Calculated properties

Formula; Case; Functional; Remark; Electronic reaction energy [eV]; Reaction free energy with each gas at 1 bar (200 °C) [eV]; Reaction free energy with each gas at 1 bar (300 °C) [eV]; Reaction free energy with each gas at 1 bar (400 °C) [eV]
reaction Ru(cod)(CO)3(g) + 10 H2(g) → Ru(s) + 3 CO(g) + 8 CH4(g); cod: 1,5-cyclooctadiene; rev-vdW-DF2; this method missed its lab check, putting depositions too far uphill; -5.62; -5.40; -5.60; -5.76
reaction Mo(PhEt)2(g) + 8 HCHO(g) → Mo(s) + 8 C2H2(g) + 8 CO(g) + 10 H2(g); PhEt: ethylbenzene; RPBE//rev-vdW-DF2; this method missed its lab check, putting depositions too far uphill; 20.28; 5.96; 3.50; 1.02